First-principles data

Formula  Symmetry  Theory  Result
ThOI2  R3m  r²SCAN+D3(BJ)  a 4.034 Å; c-axis length 24.66 Å
triclinic ScY₃La₂Te₆  P1̄  r²SCAN+SOC  D(E) averaged from about 0.4 eV below to about 0.4 eV above EF 0.685 states/eV per atom